With r²SCAN+SOC, we obtain for orthorhombic AlGa4La (1 1 0) [Cmcm, #63] (thickness t = 4.3 Å) (remark: doubtful: it includes the strain energy of another functional's geometry) an E_surf of 0.77 J m⁻².

Calculations on the (001) surface of AgAl [Pmmn] (4.7 Å film) with TM yield a work function φ of 4.16 eV.

With HSE03, we obtain for a neutral Nb vacancy (V_Nb) (site 2 of 5) in monoclinic MoNb11 [C2/m, #12] (periodic cell with 36 atoms) a density of electronic states g(E) within roughly 0.4 eV on either side of the Fermi level of 1.164 states/eV per atom.

Calculations on monoclinic Ga2Sr3P4 [C2/c, #15] with MACE-MPA-0+D3(BJ) (machine-learned potential) yield a heat of formation of -0.91 eV/atom.

Calculations on substitutional Zn on the Ga site (Zn_Ga) in tetragonal GaZr2Sb3 [P-4m2, #115] (1 out of 4) with PET-MAD-S 1.6 (machine-learned potential) yield a substitutional energy of 0.33 eV.

With r²SCAN+rVV10, we obtain for orthorhombic Al4Ni2Ru3Nb (0 1 0) [Amm2, #38] (thickness t = 6.3 Å) an E_surf of 2.52 J m⁻².

With DFT-r2SCAN, we obtain for monoclinic MoNb6 (1 0 0) [C2/m, #12] (thickness t = 10.2 Å) a mean nearest-neighbour distance of 2.746 Å, a slab thickness between the outermost nuclei of 8.908 Å and a minimum atomic pair distance r_min of 2.602 Å.

Calculations on substitutional Zn on the Co site (Zn_Co) in tetragonal CoTaZrSi2 [I-4m2, #119] (1 out of 5) with DFT-HSE06 yield a density of electronic states g(E) within roughly 0.4 eV on either side of the Fermi level of 0.386 states/eV per atom, a degree of spin polarisation around EF of 11.27 %, a total spin moment ms of the cell of 9.085 μ_B and a largest on-site spin moment of 1.908 μ_B.